When orthorhombic SiSe₂ (Ibam, no. 72) (lattice parameters and atomic positions from r2SCAN+rVV10) is calculated with G0W0 from r2SCAN, the calculated band gap is 3.5 eV. Experimentally, SiSe2 (phase not stated) has a band gap of 2.4 eV.